Within DFT-PBEsol, ditungsten nitride (No. 141) (cell parameters taken from Ti2N) is found to have a ρ_0λ along c of 6.618 10⁻¹⁶ Ω m².
magnesium germanium nitride (No. 156) ((0001) biaxial strain, ε = -0.75%) was studied in SevenNet-l3i5 (machine-learned potential), where its volume equals 12 Å^3/atom.